First-principles data

- Cu (Fm-3m), (111) cleavage through a layer of substitutional Al on Cu sites, 1 Al per 4 primitive in-plane unit cells (planar density 4.52 × 10¹⁴ cm⁻²), electrically neutral cell, cleaved between layers initially 2.06 Å apart, Al on the relaxed fracture surface: DFT-r2SCAN E_vac − E_F (of the face with Al) 4.8 eV
- diamond cubic Si, As-Zn pair (As(Si)–Zn(Si)), charge +1, spin 1, about C3v symmetry, nucleus: Si with 3 Si at 2.33 to 2.35 Å and 1 Zn at 2.44 Å, 2.44 Å from the atom with the most spin, mean of 3 alike: DD-PBE0 on HSE06 geometries (remark: the ground state is unsure; probably depends on the cell's size) Voronoi spin population of the atom 0.169 electrons
- clean (-111) face of ZrO2 in the monoclinic phase, C atom (in C2H3O2; bonded to 2 O and C) of reacted acetic acid (split into C2H3O2 (on Zr) and H (on O)), surface coverage 0.75 nm⁻²: r2SCAN ΔSCF on r2SCAN+rVV10 geometries (remark: not checked against measurements; other products may be lower) initial-state contribution to the C 1s core-level shift relative to C bonded to 2 O and C in gas-phase AcOH 0.66 eV
- amorphous InGaZnO4 (cooled at 270 K/ps), Zn atom (bonded to 5 O; 3.86 Å from the defect) at an O vacancy holding two H (charge +2; as one H on metal and a hydroxyl; the missing O was bonded to 2 In and 2 Ga; nearest metals Ga at 1.8 Å, In at 2.0 Å, Ga at 2.4 Å, In at 2.6 Å and In at 3.7 Å): HSE06 on r2SCAN geometries (remark: such values missed their lab check; a learned potential made the glass; the sign means little, as η is near 1) electric quadrupole interaction constant C_Q(⁶⁷Zn) -13.2 MHz
- B at the Ir(111)/TiN(111) coincidence interface with N-terminated TiN, interfacial solute density of one atom per 1.02 nm², 16:13 surface cells in coincidence at 13.9°, TiN side strained by 0.8% and 0.8%: DFT-r2SCAN (remark: not checked against measurements; an idealized interface, with no sites tried inside the TiN) free-surface segregation energy from an interstitial site in bulk Ir (negative if bound), solute on the Ir fracture surface -2.00 eV
- CH3I adsorbed on Al-terminated RuAl(100): RPBE//rev-vdW-DF2 (remark: the same calculation in rev-vdW-DF2 missed its lab check) adsorption energy E_ads (negative = bound) -0.03 eV, formation energy referenced to gas-phase CH4, HI and H2 0.70 eV
- 4H-SiC (P63mc), B on Si's site, on the hexagonal site of Si, net spin 1 μB at charge 0 and 0 μB at charge -1: HISS (remark: such values missed their lab check) luminescence band width at 0 K for capture of an electron by the defect with charge 0 0.52 eV
- GaAs (F-43m) with Cd on 6.25% of the Ga sites (1.4×10²¹ cm⁻³), periodic array of neutral dopants, at the undoped r2SCAN lattice, no spin-orbit coupling: HSE06 on r2SCAN geometries (remark: not checked against measurements) height of the valence-band maximum (VBM) above the Fermi energy 0.318 eV, ε_c − ε_F 1.561 eV
- Si vacancy on Si-terminated W5Si3-type W5Si3(110), bulk-terminated surface: DFT-PBEsol (remark: not checked against measurements; another, rearranged cut of this plane is lower) effective formation energy at 300 °C relative to the stoichiometric bulk crystal 0.43 eV
- S–Nb pair (neutral atoms, isolated), lowest unrestricted SCF solution located: scalar-relativistic MP2 (remark: unlike r2SCAN's) net unpaired electron count at an internuclear distance of 1.2 Å 3
- Mo2N (I41/amd), randomly placed Cl atoms on N sites, 3.1 per 100 lattice sites, or 9% of the N sites, atoms at rest, averaged over directions: r2SCAN + Kubo-Greenwood on PBEsol geometries (remark: not checked against measurements; the perfect host distorts too; even the perfect host changes shape in PBEsol, so it may not keep this structure; not fully relaxed) residual resistivity ρ_0 96.6 μΩ·cm, residual resistivity per unit defect concentration 31 μΩ cm per % of sites
- ferroelectric Pca2_1 Hf0.5Zr0.5O2(001) film sandwiched between Mo(110) electrodes under short-circuit conditions, 8 cation planes thick, ordered alloy, bcc Mo strained to fit the film, abrupt single-domain model, polarization counted from cubic fluorite, polarized from bottom to top, with one O vacancy between cation planes 2 and 3 from the bottom, on a site that is threefold in the bulk, one per 79 Å², neutral cell, planes counted from the interface that the polarization points away from: r2SCAN+rVV10 (remark: not checked against measurements) average atoms-in-molecules (AIM) charge per cation in cation layer 7 2.66 e, average atoms-in-molecules (AIM) charge per cation in cation layer 8 2.25 e
- beta-Si3N4 (P6_3/m), Mg dopant on a Si site, defect charge -2, conc. 1E20 cm-3, temp. 300 K, relaxation-time approx., w/o free-carrier scattering: HSE06 (partly with r2SCAN force constants) + T-matrix and Boltzmann transport (remark: the same calculation in r2SCAN missed its lab check on dopants that give free carriers; the defect's scattering is probably a little low; this method makes the pure crystal's conductivity far too high) frequency below which phonons contribute 50% of κ_L 3.4 THz, phonon mean free path Λ corresponding to a normalized cumulative thermal conductivity of 50% 450 nm
- ZrF4 (β polymorph), (100) surface, top Zr atom (originally bonded to 6 F) carrying 2 OiPr (the surface has 2 F fewer), surface unit cell of 1.54 nm²: r2SCAN+rVV10 (remark: a state may be metastable) Bader net atomic charge (NAC) of Zr 2.75 e, Q_Bader(ligands, total) -1.07 e, Δz of the Zr atom (positive outward) 0.05 Å, d_min(Zr–surface) 2.06 Å, number of surface atoms still bonded to the Zr atom 4
- non-crystalline In–Ga–Zn oxide with [In]:[Ga]:[Zn] = 5:1:6, In atom (bonded to 5 O; 2.86 Å from the defect) at interstitial H (charge -1; as a hydroxyl; nearest metals Zn at 2.4 Å, In at 2.6 Å, In at 2.8 Å, In at 2.9 Å and In at 3.1 Å): HSE06 on r2SCAN geometries (remark: such values missed their lab check, which had only other elements; a learned potential made the glass; metals trap two of the electrons, and in HSE06 such forms are almost never as stable as charge +1; includes a lasting rearrangement of the glass) ¹¹⁵In C_Q 270 MHz
- third transition state in the aqueous cleavage of the Si-C bond of SiF3-CH3 (a cluster model of a low-k organosilicate) by HF, 6 further explicit waters, etchant at 1 mol/L, associative path; at this point: Si-C breaks and H transfer: ωB97M-V/SMD//B3LYP-D4 WBI(Si–C_leaving) 0.38, intrinsic atomic orbital (IAO) charge on the Si center 1.96 e, IAO atomic charge on the departing C atom -0.94 e
- AlHF on Al/Ir-terminated IrAl(110): rev-vdW-DF2 (remark: a bond is so stretched that an adsorbate may be little more than its pieces) nearest-neighbour Al_ads–Ir_surf distance 2.38 Å, shortest adsorbate-surface Al-Al bond length 2.92 Å, nearest-neighbour H_ads–Ir_surf distance 1.64 Å, Al–F bond length in the adsorbate 1.66 Å
- amorphous indium-gallium oxide (1:1 In:Ga), Ga atom (bonded to 5 O; 3.12 Å from the defect) at interstitial H (charge -1; as H on metal; nearest metals In at 1.8 Å, Ga at 2.7 Å, In at 2.8 Å, Ga at 2.9 Å and Ga at 3.1 Å): DFT-r2SCAN (remark: not checked against measurements; a learned potential made the glass; usually not the lowest form at this charge; without the cell's charged background, about 0.2 eV higher per unit of positive charge; with the core hole its sign may differ) initial-state chemical shift of the Ga 1s binding energy from its mean in the defect-free film -0.17 eV, initial-state Ga 1s core-level binding energy shift relative to the same atom in the defect-free structure 0.00 eV
- wurtzite AlN with Mg on 8.33% of the cation sites and Zr on 8.33% of the cation sites, (0001) film at +2% biaxial strain, one quasi-random Al40Mg4Zr4N48 cell: DFT-r2SCAN (remark: the same calculation in r2SCAN+rVV10 missed its lab check) electromechanical coupling coefficient k_t² 17.6 %
- F on O's site in amorphous In-Zn oxide (In:Zn = 2:1), at an O site originally bonded to In at 2.05 Å, In at 2.11 Å, In at 2.13 Å: HSE06 (relaxed in HSE06) (remark: a learned potential made the glass; not checked against measurements; one site in one model) charge-state transition level (+1/-1) under the CBM -0.50 eV
- argutite (GeO2), Cl dopant on an O site: r2SCAN with HSE06 band edges + a hydrogenic model with r2SCAN's band mass (remark: the host's gap may be too narrow; this method missed its lab check) charge-state transition level (+1/0) referenced to the VBM 3.73 eV, charge-state transition level (+1/0) under the CBM 0.02 eV
- non-crystalline In–Ga–Zn oxide with [In]:[Ga]:[Zn] = 2:1:3, In atom (bonded to 5 O at 2.05 to 2.35 Å) (the lower in coupling of 2 such), defect-free quenched configuration #2: LAK on r2SCAN geometries (remark: such values missed their lab check, which had only other elements; a learned potential made the glass; the sign means little, as η is near 1) ¹¹⁵In C_Q -299 MHz
- polar o-Hf0.5Zr0.5O2 co-doped on the cation sublattice with Ga (12.5%) and Nb (12.5%), stress-free, one SQS (Hf12Zr12Ga4Nb4O64), homogeneous switching, polar layers become spacers and spacers become polar: DFT-PBEsol (remark: not checked against measurements; another path to the same state is lower) ferroelectric switching barrier 38.6 meV per formula unit
- loss of one H atom from adsorbed CH2NH to the Mo(321) surface, leaving CH2N* and H*: harmonic transition-state theory on rev-vdW-DF2 (remark: this method missed its lab check on barriers) log10 of the rate constant of the forward reaction in s⁻¹ at 200 °C 5.2, log10 of the rate constant of the forward reaction in s⁻¹ at 300 °C 6.6, log10 of the rate constant of the forward reaction in s⁻¹ at 400 °C 7.6, log10(k_rev/s⁻¹) at 300 °C, per site at unit coverages -2.0, base-10 logarithm of the reactive sticking coefficient at 300 °C 0.0